First-principles data

PbSi2Ge3 (C222, no. 21) / PET-MAD-S 1.6 (machine-learned potential) / compression modulus 64 GPa
paraelectric lithium niobate / PBEsol / compression modulus 152 GPa; vs experimental value: LiNbO3 (R3c): bulk modulus = 112 GPa
NaCl-type cerium monosulfide / PBEsol / compression modulus 100 GPa; vs experimental value: bulk modulus = 82 GPa (powder, isothermal, static compression)
Cu2NiSn (P4/mmm) / MACE-MPA-0 (machine-learned potential) / compression modulus 127 GPa